Computed values

hybrid DFT (HSE06) gives V_O near the a-SiO2/a-InGaZnO4 interface (4.1 Å into the amorphous SiO2 from interface 1, at a site bonded to 2 Si) (remark: one site in one model; one charge is only metastable; not converged with the cell's size; this method missed its lab check; includes rebonding) a mass-weighted displacement ΔQ between the charge states (+2/0) of 17.1 amu^½ Å. ωB97M-V/SMD//B3LYP-D4 with no outer waters gives the aqueous conversion of [Ni(C2H7NO)(H2O)4]²⁺ (octahedral, triplet, ligand bound by 1 alcohol OH and 1 amine N, protonated at coordinated alcohol O) to [Ni(C2H7NO)(H2O)5]²⁺ (octahedral, triplet, ligand bound by 1 amine N, protonated at alcohol O) (balanced by liquid water; ligand, in any protonation state: ethanolamine) (remark: not checked against measurements) a standard Gibbs energy change at 25 °C of 19.6 kJ/mol. B3LYP-D4/C-PCM predicts that the intermediate in the aqueous oxidation of the Ge-Si bond of GeH2(SiH3)-SiH3 (a cluster model of SiGe) by HO2⁻ (2 further explicit waters, etchant at 1 mol/L, multistep oxidation; at this point: with the bond whole) has a Ge-Si distance (bond to the leaving group) of 2.592 Å. DD-r²SCAN predicts that Re_Si in quartz (silica) (space group P3221) (net spin 4 μB at charge -1 and 3 μB at charge -2, in a metastable form at charge -1) (remark: a lower electronic state was found; such values missed their lab check) has a relaxation energy (charge -1, from the geometry of charge -2) of 3.65 eV and a relaxation energy (charge -2, from the geometry of charge -1) of 2.53 eV. PBE0-D3(BJ) predicts that the gas-phase reaction Mo(NEtMe)4 → Mo(NEtMe)3 + NEtMe (remark: not checked against measurements) has a bond dissociation enthalpy at 298 K of 259.0 kJ/mol and a reaction entropy at 298 K and 1 bar of 235 J/(mol K). ωB97M-V/SMD//B3LYP-D4 with 12 explicit outer waters gives the reduction half-reaction [IrCl3(H2O)3]⁺ + e⁻ → [IrCl3(H2O)3] in water (remark: the method's mean absolute error on like measurements is 0.19 V) a standard reduction potential vs SHE of 1.76 V. harmonic transition-state theory on RPBE//rev-vdW-DF2 gives the elementary step AlF2* → AlF* + F* at the Al/Rh-terminated (110) surface of RhAl a log10 of the forward rate constant in s⁻¹ (200 °C) of 4.9, a log10 of the forward rate constant in s⁻¹ (300 °C) of 6.3, a log10 of the forward rate constant in s⁻¹ (400 °C) of 7.3 and a log10 of the backward rate constant in s⁻¹ (300 °C, per site at unit coverages) of 10.6. ωB97M-V/C-PCM//B3LYP-D4 predicts that the aqueous cleavage of the Si-O bond of SiF3-OSiF3 (a cluster model of SiO2) by HF2⁻ (3 further explicit waters, etchant at 1 mol/L, associative path) (remark: this method missed its lab check) has a Gibbs energy of the fourth transition state relative to the separated reactants (Si-F forms and H transfer, 25 °C) of -25.2 kJ/mol, a Gibbs energy of the fourth intermediate relative to the separated reactants (adduct, 25 °C) of -43.0 kJ/mol, a Gibbs energy of the fifth transition state relative to the separated reactants (Si-O breaks and H transfer, 25 °C) of -39.7 kJ/mol and a Gibbs energy of the product complex relative to the separated reactants (25 °C) of -66.3 kJ/mol. ωB97X-D3(BJ) gives the gas-phase adduct of Pt(CH2CHCH2)2 with HCOOH preceding protonolysis to Pt(CH2CHCH2)(HCOO) and CH3CHCH2 (singlet) an entropy at 298 K and 1 bar relative to the separated reactants of -138.1 J/(mol K) and a total Hirshfeld charge on the first reactant's atoms of 0.07 e. ωB97M(2)//PBE0-D3(BJ) gives the gas-phase reaction Al(Me-amd)(C2H5)2 → Al(Me-amd)(C2H5)(CH2) + CH3 (Me-amd: N,N'-dimethylacetamidinate) (remark: not checked against measurements) a reaction enthalpy at 298 K of 354.3 kJ/mol. ωB97M-V//ωB97X-D3(BJ) predicts that gas-phase SiH2Cl2 activation by RhCl(PF3)2 through oxidative addition to yield Rh(SiH2Cl)Cl2(PF3)2 has a Eckart tunneling factor at the highest transition state (100 °C) of 1, a Eckart tunneling factor at the highest transition state (200 °C) of 1, a Eckart tunneling factor at the highest transition state (300 °C) of 1 and a Eckart tunneling factor at the highest transition state (400 °C) of 1. PBEsol ΔSCF on HSE06 geometries predicts that an Al atom (bonded to 4 O at 1.77 to 1.98 Å and 1 Si at 2.58 Å; 1.5 Å from the defect's centre; 0.2 Å into the amorphous Al2O3 from the interface) at an O vacancy (charge 0; 0.5 Å into the amorphous SiO2 from the interface) in a stack of amorphous Al2O3 film on amorphous SiO2 (remark: atoms' shifts narrowly missed their lab check; one small model of the interface; the frozen core made Al's shifts 12% off in test molecules) has a core-level Al 2p binding-energy shift (relative to the mean line inside the amorphous Al2O3 without the defect) of -0.27 eV, an initial-state part of the Al 2p shift (relative to the mean line inside the amorphous Al2O3 without the defect) of -0.05 eV and a final-state (screening) part of the Al 2p shift (relative to the mean line inside the amorphous Al2O3 without the defect) of -0.22 eV. CCSD(T)//PBE0-D3(BJ) predicts that the gas-phase reaction PMe2Et → PMe2 + Et has a bond dissociation enthalpy at 298 K of 297.1 kJ/mol. r²SCAN on r²SCAN+rVV10 geometries gives an O atom (bonded to C; O-C 1.14 Å; one of 2 alike) of intact adsorbed W(CO)6 on bare MgO(100) (coverage 0.71 per nm²) a Bader charge of O (ground state) of -1.14 e, a Bader charge of O (with the core hole, counting its charge) of -0.68 e and an adsorbate's gain of Bader electrons with the core hole (which overstates the charge transfer) of 0.15. ωB97M-V with measured sublimation enthalpies gives the reaction Ir(MeCp)(cod)(g) + 9/2 CH3OH(g) → Ir(s) + 7 C2H4(g) + 9/2 HCHO(g) (cod: 1,5-cyclooctadiene) (remark: this method missed its lab check) a reaction enthalpy at 298 K of 6.42 eV. ωB97M-V without VV10//ωB97X-D3(BJ) gives gaseous MoCl3Br2 (name: dibromotrichloromolybdenum) a dipole moment of 1.15 D. hybrid DFT (HSE06) gives F_O in hexagonal lanthanum oxide (on the 1a site with 6 La + 6 O neighbours at a mean 2.94 Å) a distance from the F atom to its nearest neighbour, La (charge +1) of 2.82 Å, a displacement of the F atom from the lattice site (charge +1) of 0.00 Å, a distance from the F atom to its nearest neighbour, La (charge 0) of 2.80 Å and a displacement of the F atom from the lattice site (charge 0) of 0.01 Å. HSE06 on r²SCAN geometries gives an O vacancy (charge +1; the missing O was bonded to 2 In and 1 Zn; nearest metals Zn at 1.7 Å, In at 2.1 Å, In at 2.1 Å, Zn at 2.9 Å and Zn at 3.2 Å) in In-Zn-O in the amorphous phase (In:Zn at. ratio 1:2) (remark: not checked against measurements; a learned potential made the glass; this form is never the stable one in HSE06) a standard deviation of the whole ESR pattern from In, Ga and H hyperfine splittings of 79.4 mT, a standard deviation of the whole ESR pattern from In, Ga and H hyperfine splittings (without the nucleus that adds most) of 17.8 mT and a participation ratio of the spin (as a share of a cell of about 160 atoms) of 0.081. r²SCAN+rVV10 predicts that La,Si-codoped polar orthorhombic (Pca2_1) Hf0.5Zr0.5O2 with La on 12.5% and Si on 6.25% of the cation sites and compensating vacancies on 3.12% of the O sites (stress-free, one quasi-random Hf13Zr13La4Si2O62 cell) (remark: not checked against measurements) has a lattice constant a of 5.347 Å, a lattice constant b of 5.110 Å and a lattice constant c of 5.128 Å. DFT (r2SCAN) predicts that an In atom (bonded to 5 O; 3.17 Å from the defect) at interstitial H (charge -1; as H on metal; nearest metals Zn at 1.6 Å, Ga at 2.0 Å, Zn at 3.0 Å, Zn at 3.1 Å and In at 3.2 Å) in low-density a-InGaZnO4 (ρ = 5.53 g/cm³) (remark: such values missed their lab check, which had only other elements; a learned potential made the glass; usually not the lowest form at this charge) has a quadrupole coupling C_Q of ¹¹⁵In of 163 MHz and a field-gradient asymmetry η of 0.83. DFT (r2SCAN) predicts that monoclinic (P21/c) HfO2 with B on 12.5% of the cation sites and compensating vacancies on 3.12% of the O sites (stress-free, one quasi-random Hf28B4O62 cell) (remark: not checked against measurements) has a mean optical permittivity of 4.25. r²SCAN+rVV10 predicts that a surface Mo atom (bonded to 10 Mo, and to C and Ga of the adsorbate; 0.1 Å above the adsorbate-free surface's top heavy atom; one of 3 alike) beside intact adsorbed GaMe3 on bare Mo(110) surface (coverage 0.89 per nm²) (remark: at best metastable, as a reacted form is lower) has a shortest bond length Mo-Mo of 2.70 Å, a longest bond length Mo-Mo of 3.26 Å, a bond length Mo-C (to the adsorbate) of 2.69 Å and a bond length Mo-Ga (to the adsorbate) of 2.72 Å. B2GP-PLYP-D3(BJ)//ωB97X-D3(BJ) predicts that the gas-phase dissociative electron attachment e⁻ + In(allyl)2 → In(allyl) + allyl⁻ (remark: not checked against measurements; a structure keeps a stray imaginary mode) has a thermochemical threshold energy at 0 K of -0.20 eV. ωB97X-D3(BJ) predicts that gaseous ZrCpMe⁻ (quartet, anion of: (cyclopentadienyl)(methyl)zirconium) (remark: a ground state's spin is unsure) has a shortest Zr-C distance (center to ligand) of 2.347 Å, a longest Zr-C distance (center to ligand) of 2.516 Å and a C-Zr-Cp angle of 162 degrees.